P1 Rh1 Ta1 [Pnma, orthorhombic], (010) surface plane, 7.5 Å film / DFT-HSE06 / electronic density of states near the Fermi level (within about 0.2 eV): 0.427 states/eV per atom
Fe2 La2 N1 P2 [C2/m, monoclinic], (110) surface plane, 10.4 Å film / DFT-r2SCAN / electronic density of states near the Fermi level (within about 0.2 eV): 0.664 states/eV per atom
Ag8 Pd1 [I4/mmm, tetragonal] / DFT-HSE06 / electronic density of states near the Fermi level (within about 0.2 eV): 0.211 states/eV per atom
IrNiGe2 [Pmc21], (010) surface, 11.9 Å film / optB86b-vdW / electronic density of states near the Fermi level (within about 0.2 eV): 0.351 states/eV per atom